Computed values

Formula & Space group & Method & Result \\
\hline
Pb₂Hf₂Ge₁₁O₃₀ & P3̄1m, #162 & r2SCAN+rVV10 & energy relative to competing phases 42 meV/atom \\
Ti₂TaO₂N & Pm, #6 & r²SCAN & mass density 8.31 g/cm^3; cohesion energy 6.85 eV atom⁻¹; D(EF) 0.097 per eV per atom \\
Li₂Si₂O₅ & P2/c, #13 & r²SCAN & mean surface energy of the equilibrium morphology 0.61 J/m2; relative area of the most exposed facet family in the Wulff construction 44 %; flatness of the equilibrium crystal habit 1.03; elongation of the Wulff shape 3.02; degree of sphericity of the equilibrium crystal habit 0.75; nanoparticle formation energy (size 5 nm) -2.761 eV atom⁻¹ \\
Ca₂Ir₃Ga & R3̄m, #166 & r²SCAN & cell volume per atom 18 Å³/atom \\